Calculated properties

rev-vdW-DF2 predicts that the reaction Ru(C6H6)(chd)* → Ru(cyclo[CH2CHCHCHCHCH])(C6H6)* + H* on Ru(0001) precovered with 3.8 NH per nm² (1.59 nm² cell, chd: 1,3-cyclohexadiene) has a C-H bond length in the transition state (breaking bond) of 1.60 Å, a ν_imag of the transition state (magnitude, slab frozen) of 919 1/cm, a net QTAIM charge on the adsorbate in the transition state of -0.15 e and a ΔZPE‡ (forward) of -0.11 eV. DFT (LDA) predicts that B-doped rutile TiO2 with 1 B replacing Ti and 1 interstitial H per 8 formula units (lowest arrangement found, stress-free, space group P1, the ideal rutile cell's axes a ≤ b, single domain at 0 K and fixed strain) (remark: the same calculation in r2SCAN+rVV10 missed its lab check; the cell is polar, so this may be a frozen ferroelectric's response; undoped rutile TiO2 comes out much too soft) has a secant permittivity along b between ±1 MV/cm of 81.8, a b-axis induced polarization at E = 1 MV/cm (stiffer bias polarity) of 7.11 μC/cm2, a stored energy density U under an electric field of 1 MV/cm in the less polarizable sense along b of 3.54 J/cm³, a b-axis polarization induced by a 1 MV/cm field of the softer polarity of 7.19 μC/cm2 and a b-axis energy storage density (ESD) at 1 MV/cm in the softer sense of 3.59 J/cm³. PBEsol on r²SCAN geometries predicts that Zn substituting for Cu at an extrinsic stacking fault (ESF) on (111) in Cu (Fm-3m) (remark: not checked against measurements) has a ΔE_seg (site adjacent to the fault plane, nearest position, negative = segregation favored) of -0.024 eV and a minimum segregation energy among sites near the fault, negative if attractive of -0.027 eV. r²SCAN-D4//PBE0-D3(BJ) predicts that the gas-phase reaction SnH3Ph → SnH2 + C6H6 (remark: not checked against measurements) has a heat of reaction at 298 K (ΔH, negative if exothermic) of 61.5 kJ/mol. HSE06 on r²SCAN+rVV10 geometries gives an (010)-oriented 180° domain boundary in polar orthorhombic ZrO2, space group Pca2_1 (with the tetragonal pattern kept and the polar layers in register, at +1% biaxial strain across the polar axis) (remark: not checked against measurements) a theoretical electronic band gap (of a single domain, on the supercell's k-mesh) of 5.53 eV, a theoretical electronic band gap (with the walls, on the supercell's k-mesh) of 5.49 eV, a valence band maximum relative to that of a single domain of 0.07 eV and a ΔE_c relative to a single domain of 0.04 eV. ωB97X-D3(BJ) gives the gas-phase abstraction MoHCp(CO)3 + H → MoCp(CO)3 + H2 a molar reaction entropy Δ_rS at T = 298 K and p = 1 bar of 31.3 J/(mol K) and a zero-point energy correction to the reaction enthalpy of 4.6 kJ/mol. B3LYP-D4/C-PCM predicts that the fourth transition state in the aqueous cleavage of the Si-N bond of Si(NH2)2(OH)-NHSiH3 (a cluster model of silicon nitride) by HF with H3PO4 (3 further explicit waters, etchant at 1 mol/L, its parts already together, associative path; at this point: Si-N breaks) has a Si–N distance to the leaving group of 3.061 Å and an imaginary frequency magnitude of 58 1/cm. DFT-PBEsol predicts that rutile TiO2 with 1 Zr for Ti in 8 formula units ((001) film at -2% biaxial strain, space group C2/m, the ideal rutile cell's axes a ≤ b) (remark: the same calculation in r2SCAN+rVV10 missed its lab check; functionals disagree on whether it's polar; r2SCAN+rVV10 missed a lab check of how strain shifts anatase's soft mode; undoped rutile TiO2 comes out much too soft) has a soft-mode frequency along the a axis of 20 1/cm, a frequency of the b-polarised soft phonon of 20 1/cm, a soft-mode wavenumber along c of 52 1/cm, a soft-mode fraction of the ionic dielectric constant along a of 0.13, a ratio of the soft-mode dielectric strength to the ionic permittivity along b of 0.13 and a c-axis soft-mode contribution normalized to the c-axis ionic dielectric constant of 0.51. DD-PBE0 gives an O vacancy in amorphous In2O3 (remark: a learned potential made the glass; not checked against measurements; some of its traps are shallow in r2SCAN, and may ionise in a larger cell) a standard deviation across samples of the thermodynamic (+2/0) transition level, each charge state at its most stable site of 0.12 eV. RPBE on rescaled r²SCAN geometries predicts that O_i migration in V (Im-3m) (remark: the same calculation in r2SCAN missed its lab check on diffusivities; run without spin, though r2SCAN would give the crystal moments) has an E_m (3D diffusion, without ZPE) of 1.12 eV and an energy barrier to diffusion in 3D with zero-point vibrational energy from r2SCAN of 1.09 eV. optB88-vdW//rev-vdW-DF2 predicts that the reaction Co(CH3NC(CH3)NCH2)(Me-amd)* → Co(Me-amd)* + CH3NC(CH3)NCH2* on Co(0001) (Me-amd: N,N'-dimethylacetamidinate) (remark: this method puts whole depositions too far uphill) has a reaction energy relative to isolated adsorbed species, without coadsorbate interactions of 0.00 eV. rev-vdW-DF2 predicts that the reaction Ti(C6H6)2(g) + 3/2 [AlI3]2(g) + 9/2 H2(g) → Al3Ti(s) + 2 C6H6(g) + 9 HI(g) (remark: this method missed its lab check, putting depositions too far uphill) has a ΔE_elec of reaction of 8.16 eV, a reaction free energy at 200 °C with each gas at 1 bar of 5.11 eV, a reaction free energy at 300 °C with each gas at 1 bar of 4.53 eV and a reaction free energy at 400 °C with each gas at 1 bar of 3.97 eV. PBE0-D3(BJ)/SMD//B3LYP-D4 gives aqueous-phase scission of the silicon–oxygen bond in Si(OSiH3)(OH)2-OSiH3 (a molecular model for SiO2) by HF (2 further explicit waters, etchant at 1 mol/L, associative path) (remark: this method missed its lab check) a free energy of activation ΔG_act (25 °C, max. rise from reactants or any prior minimum) of 67.5 kJ/mol and a log10 of the per-bond transition state theory rate in s⁻¹ at 25 °C in 1 M etchant of 1.0. HSE06 ΔSCF predicts that a Hf atom (bonded to 8 O at 2.03 to 2.75 Å; 3.7 Å into the amorphous HfO2 from the interface) in a stack of amorphous InGaZn4O7 capped with amorphous HfO2 (remark: atoms' shifts narrowly missed their lab check; one small model of the interface; the frozen core made Hf's shifts 21% too large in test molecules) has a Hf 4f core-level shift with respect to the mean binding energy in the a-HfO2 interior of 0.36 eV. HSE06-D3(BJ)//r²SCAN+rVV10 with a CCSD(T) cluster correction gives the reaction Cl* + H* → HCl(g) (recombinative desorption) at neighbouring atoms of two dimers in one row (Si-Cl and Si-H) on otherwise H-covered Si0.75Ge0.25(001)-2×1 (2.41 nm² cell) (remark: not checked against measurements; one random arrangement of the alloy) a reaction energy, final state = products on the surface before desorption of 3.21 eV. rev-vdW-DF2 gives conversion of the ring species cyclo[C(CCH3)CHCHCHCH]* to cyclo[C(CCH3)CCHCHCH]* with release of H* onto Al/Ni-terminated NiAl(110) (remark: not checked against measurements) a reaction energy relative to isolated adsorbed species, without coadsorbate interactions of -0.01 eV.